Mo2IrSi3 (space group P4/mmm) / GGA-PBEsol / K0: 244 GPa
ordered Ga₀.₂Al₀.₈N (space group #71) / PET-OMat-S (machine-learned potential) / K0: 258 GPa
CsMgSe₃Y (space group #63) / PET-OMAD-S (machine-learned potential) / K0: 23 GPa
BrSb₂ScSe₄ (space group #12) / SevenNet-l3i5 (machine-learned potential) / K0: 21 GPa
NiTa₃W₂ (space group #123) / SevenNet-l3i5 (machine-learned potential) / K0: 241 GPa
Ag₃InLa₂ (space group #8) / PET-OMat-S (machine-learned potential) / K0: 52 GPa
Au₂InScSi₂ (space group #187) / GGA-PBEsol / K0: 108 GPa
GeHfO₈Si₂ (space group #71) / PET-MAD-S 1.6+D3(BJ) (machine-learned potential) / K0: 263 GPa
ordered Ga₀.₅Al₀.₅As₀.₅Sb₀.₅ (space group #156) / GGA-PBEsol / K0: 59 GPa
AuGaMgSr (space group #160) / MACE-MPA-0 (machine-learned potential) / K0: 26 GPa
MgSSe₅Sr₅ (space group #8) / GGA-PBEsol / K0: 48 GPa
AuGaS₂ (space group #9) / GGA-PBEsol / K0: 32 GPa